Computed values

## Ag2SnSe2S (No. 36)
the study of doping limits (r2SCAN, against HSE06's band edges) results
p-type doping limit above the valence-band top: -0.08 eV

## zircon-type yttrium arsenate(100) surface, atoms: as cut, against: GaAs
HSE06, as a correction to r2SCAN results
ionisation energy by HSE06: 8.87 eV
electron affinity by HSE06: 2.68 eV

## Zr3Sb4O12 (Ccc2)
hybrid DFT (HSE06) results
net moment: 0.00 μB per atom

## NdPdP (No. 194), C_i center
DFT (r2SCAN) results
remark: 4f moments left out
binding energy of one added C atom: -2.23 eV
volume that one added C atom takes up: 6.5 Å³
change of the cell's net moment with one C atom added: 0.00 μB

## K2ZrSi3O9 (P63/m), (10-10) surface
DFT (r2SCAN) results
ionization potential: 6.55 eV

## Cs2HfO3 (No. 63)
G0W0@r2SCAN, before the exciton results
calculated band gap by G0W0, before the exciton: 6.21 eV

## Th2Zn2Te (R-3m)
DFT (r2SCAN) results
bulk modulus: 79 GPa

## Ge2Te3 (P-1), neutral Ge vacancy, Ge-rich
r2SCAN+rVV10 results
defect formation energy: 1.09 eV

## C54 titanium digermanide (No. 70)
the RPA on formation and cohesion (on r2SCAN's orbitals) results
remark: from hcp Ti
formation energy by the RPA: -0.38 eV per atom

## Y2IrO6 (No. 14)
DFT (r2SCAN) results
density: 6.60 g/cm³
energy above competing phases: 38 meV/atom
cohesive energy: 6.07 eV/atom

## Hf3AlGe5 (No. 38)
DFT (r2SCAN) results
bulk modulus: 121 GPa

## CuBC4N4 (copper(I) tetracyanoborate) (No. 215), Ge_N center
the study of a defect (r2SCAN, along one configuration coordinate) results
width of the defect's emission band at half its height, at 300 K: 0.26 eV
defect's Huang-Rhys factor: 1.5

## Ge2As2Te5 (No. 164)
hybrid DFT (HSE06) results
calculated band gap: 0.50 eV

## Fe2Rh5Si (Pbam)
DFT (r2SCAN) results
energy of formation: -0.41 eV per atom

## SrMgFe2Ti2(PO4)6 (No. 146)
r2SCAN+U results
calculated least direct gap: 2.79 eV
calculated band gap with spin-orbit coupling: 2.78 eV

## Hf4N5(001) surface (No. 12)
DFT (r2SCAN) results
work function: 3.35 eV

## Sc3SbTe2 (No. 63)
r2SCAN+rVV10 results
volume: 25.5 Å³ per atom

## BaFe2O(PO4)2 (No. 62)
r2SCAN+U results
net moment: 0.00 μB per atom

## ordered Hf2.5Zr0.5Os2 (No. 123)
DFT (r2SCAN) results
net moment: 0.00 μB per atom

## RbIn (No. 166)
DFT (r2SCAN) results
density: 2.97 g/cm³
energy above competing phases: 40 meV/atom
cohesive energy: 1.76 eV/atom
states at Fermi level: 0.58 per eV per atom

## γ-Ni2Zn11
DFT (r2SCAN) results
energy of formation: -0.17 eV per atom

## SrMg9Au2 (No. 141)
DFT (r2SCAN) results
energy of formation: -0.31 eV per atom

## VCoAs (No. 62)
DFT (r2SCAN) results
bulk modulus: 171 GPa

## LaSb3Se6 (No. 11)
G0W0@r2SCAN (with r2SCAN's spin-orbit coupling added) results
calculated least direct gap by G0W0 with spin-orbit coupling: 1.29 eV
calculated excess of the least direct gap over the band gap by G0W0 with spin-orbit coupling: 0.10 eV